DFT results

Calculations on C15 ZrV2 [Fd-3m] with PBEsol yield a DOS within ~0.4 eV of EF of 1.796 states/eV per atom.